DFT results

Formula, Symmetry, System, Functional, Remark, Result
dissociation of CH3N* into CH2N* and H* on the Si-terminated HfSi(210) surface (lattice parameters b < c < a), -, -, harmonic transition-state theory on r2SCAN+rVV10//rev-vdW-DF2, the same calculation in rev-vdW-DF2 missed its lab check on barriers, "base-10 logarithm of the forward reaction rate constant in s⁻¹ at 200 °C 3.5; base-10 logarithm of the forward reaction rate constant in s⁻¹ at 300 °C 5.0; base-10 logarithm of the forward reaction rate constant in s⁻¹ at 400 °C 6.2; log₁₀(k_−1/s⁻¹), reverse step, per site with θ = 1 for each reacting adsorbate, T = 300 °C 9.8"
second intermediate in the aqueous cleavage of the B-O bond of B(OH)2-OSi(OH)3 (a cluster model of borosilicate glass) by water (helped by F⁻), -, "3 further explicit waters, etchant at 1 mol/L, associative path; at this point: adduct", B3LYP-D4/C-PCM, -, B–O distance to the leaving group 1.456 Å
gaseous AsH2(NMe2), -, name: (dimethylamino)arsine, CCSD(T)//ωB97X-D3(BJ), not checked against measurements, ionisation energy (vertical) 8.64 eV; adiabatic IP 7.84 eV
hydrogenated amorphous carbon (a-C:H) with 36% H (modelled as C96H54), -, one Xe atom, r2SCAN+rVV10, "not checked against measurements; the glass is a bond-switching model; in some cells the gas is partly an ion, which semilocal DFT favours", "median permeation barrier over 5 cells (highest point on the lowest-barrier path through the glass, relative to the free gas) 4.22 eV; zero-point-corrected permeation barrier (maximum along the most favorable pathway through the glass, referenced to the isolated gas-phase species, median of 5 simulation cells) 4.24 eV; median E_a for diffusion (highest transition state on the easiest route through the glass vs. the most stable site, n = 5 cells) 4.01 eV; ZPVE-corrected diffusion energy barrier (top of the easiest percolation path through the glass, lowest-energy site taken as zero, median over 5 cells) 4.01 eV"
acid ionization of [Ce(SO4)2(H2O)5] to [Ce(SO4)2(OH)(H2O)3]⁻ and H⁺ with loss of H2O in aqueous solution, -, "ligand, in any protonation state: sulfate", ωB97M-V/C-PCM//B3LYP-D4 with no outer waters and a literature proton hydration energy, the same calculation in ωB97M-V/SMD missed its lab check, −log₁₀ K_a (T = 25 °C) -5.7
Si3N4 capped with SiO2, -, mean line of the regular O atoms inside the amorphous SiO2 in a stack, PBEsol on HSE06 geometries, one small model of the interface, standard deviation of the initial-state O 1s core-level shift across atoms 0.14 eV
Si surface vacancy on C54 TiSi2(111) (Si-terminated), -, "ideal cut, with a the shortest axis and c the longest", RPBE + transition-state theory with r2SCAN vibrations, "the same calculation in r2SCAN missed its lab check on pure metals' adatoms; another, rearranged cut of this plane is lower; the path runs obliquely to this direction", "log10 of the defect diffusivity perpendicular to [-110] in cm²/s at 300 °C -11.9; decimal logarithm of the thickness-weighted surface mass diffusivity δD in cm³/s at 100 °C, across [-110], in the stoichiometric crystal -32.7; decimal logarithm of the thickness-weighted surface mass diffusivity δD in cm³/s at 300 °C, across [-110], in the stoichiometric crystal -24.8; decimal logarithm of the thickness-weighted surface mass diffusivity δD in cm³/s at 400 °C, across [-110], in the stoichiometric crystal -22.6"
the gas-phase ion-pair formation e⁻ + Hdmamp → dmamp⁺ (rearranged) + H⁻ + e⁻, -, "parent molecule: 1-dimethylamino-2-methyl-2-propanol, dmamp: 1-dimethylamino-2-methyl-2-propoxyl radical", r2SCAN-D4//ωB97X-D3(BJ), not checked against measurements, thermodynamic threshold (T = 0 K) 8.40 eV
gas-phase EI fragmentation pathway HfCl(NH3) + e⁻ → Hf(NH3) + Cl⁺ + 2e⁻, -, -, CCSD(T)//ωB97X-D3(BJ), not checked against measurements, thermodynamic threshold (T = 0 K) 18.49 eV
low quartz (silica), -, "nearest-neighbor P_Si–V_Si pair, charge 0, spin 1/2, about C1 symmetry, nucleus: Si with 4 O at 1.60 to 1.69 Å, 2.44 Å from the atom with the most spin", HSE06, the isotropic part lacks core polarization, Si-29 contact hyperfine constant 9.52 MHz; b(²⁹Si) (A∥ = a + 2b) 0.73 MHz
"amorphous mixed oxide of indium, gallium and zinc in the atomic proportions 3:1:1", -, "O atom (bonded to 2 In and 2 Ga at 1.87 to 2.56 Å), undefected host, quenched structure no. 2", HSE06 on r2SCAN geometries, such values missed their lab check; a learned potential made the glass, ¹⁷O NMR quadrupolar coupling parameter C_Q 4.58 MHz
the gas-phase ligand exchange MoCl4 + SiH3N(CH3)2 → Mo(N(CH3)2)Cl3 + SiH3Cl, -, -, r2SCAN-D4//ωB97X-D3(BJ), not checked against measurements, ΔH‡(298 K) relative to separated reactants on the triplet surface -7.7 kJ/mol
bixbyite indium oxide, "Ia-3, No. 206", "nearest-neighbor Ga_In–V_In pair, charge 0, spin 1/2, on the In site with 6 O at a mean 2.19 Å and the In site with 6 O at a mean 2.19 Å, about C1 symmetry, nucleus: O with 1 O at 1.31 Å and 2 In at 2.44 to 2.47 Å, 1.31 Å from the atom with the most spin", HSE06, "the sign means little, as η is near 1", ¹⁷O NQCC -14.0 MHz; electric field gradient asymmetry parameter 0.91
ring fragment cyclo[C(C(CH3)2)CHCHC(CH2)CHCH] adsorbed on the Ru(0001) facet, -, -, detailed balance with unit sticking on RPBE//rev-vdW-DF2, the same calculation in rev-vdW-DF2 missed its lab check on binding energies, log10 k_des(200 °C) in s⁻¹ 3.5; log10 k_des(300 °C) in s⁻¹ 6.5; log10 k_des(400 °C) in s⁻¹ 8.5
Mo-site Cu in the (112)[1-10] symmetric tilt GB of MoSi2 (C11b), -, solute coverage of 1.22 nm⁻², r2SCAN, not checked against measurements, segregation energy from the same sort of site in bulk MoSi2 (negative if bound) at the most stable site -0.65 eV
gas-phase reaction Ti(NiPr2)(OMe)3 → Ti(OMe)3 + NiPr2, -, -, CCSD(T)//PBE0-D3(BJ), not checked against measurements, bond dissociation enthalpy at 298 K 306.6 kJ/mol